Simulation summary

AlMg3Ba2Ge4 in P-4m2 / PBEsol / average DOS within approximately ±0.4 eV of the Fermi level: 0.211 states/eV per atom
Co5Si3 in P63/mcm, Fe substituting for Co (8-fold site), 1 in 20 / HSE06 (remark: doubtful: the cells may be in different spin or electronic states, so their differences needn't come from the stated change) / average DOS within approximately ±0.4 eV of the Fermi level: 0.129 states/eV per atom / degree of spin polarisation around EF: 35.31 % / total magnetic moment per cell: 21 μB / maximum local spin moment: 2.041 μB
Hf6PtIn2 in P-62m / r2SCAN / average DOS within approximately ±0.4 eV of the Fermi level: 0.832 states/eV per atom
Al2Ir2Mn2VTa in P-4m2, neutral Al-on-Mn antisite defect, 32-atom cell / MS-PBEl / average DOS within approximately ±0.4 eV of the Fermi level: 0.484 states/eV per atom